Ba4ScU3O12 in C2/m
functional: r²SCAN+U
effective density of states for holes at T = 300 K: 3.2e+20 cm^-3
valence-band separation Ev1 − Ev2 within the VBM spin channel: 0.04 eV
energy separation between the spin-up and spin-down valence-band maxima: 2.78 eV

Mg2PtAg in P4/mmm
functional: DFT (r2SCAN)
CIE 1976 lightness: 86
CIELAB red-green coordinate a*: 7
b* (CIELAB color): 1
metric chroma C*ab: 7

orthorhombic MgMnSnO4 in Imma
functional: r²SCAN+U
effective mass of electrons: 0.33 m_e

tetragonal ZrNi2Al5 in I4/mmm
functional: DFT (r2SCAN)
volume-normalised absorption cross-section of a small spherical particle in water over 400–700 nm: 13 μm²/μm³
volume-normalised absorption cross-section of a small spherical particle in water over 700–1350 nm: 5.3 μm²/μm³

hexagonal Yb5Pb3 in P63/mcm
functional: DFT (r2SCAN)
density: 9.89 g/cm³

tetragonal Hf5Sb9 in P4/n
functional: DFT (r2SCAN)
elastic modulus c16: -15.2 GPa

monoclinic Li2CoP2O7 in C2/c
functional: r²SCAN+U
energy above the hull (EAH): 25 meV atom⁻¹
density: 2.74 g/cm³

tetragonal Y5RhTe4 in I4/mmm
functional: hybrid DFT (HSE06)
calculated bandgap energy: 0.0 eV